wurtzite AlN (P63mc), Hf on Al's site next to a vacancy of N, charge +1, spin 1/2, about Cs symmetry, nucleus: N with 4 Al at 1.88 to 1.91 Å, 3.57 Å from the atom with the most spin, mean of 2 alike; DD-PBE0 on HSE06 geometries; isotropic ¹⁴N hyperfine coupling a 5.72 MHz; axial ¹⁴N hyperfine coupling b (A∥ = a + 2b) 0.76 MHz; quadrupole coupling eQVzz/h of ¹⁴N 0.46 MHz; net spin on the atom (in its Voronoi cell) 0.015 electrons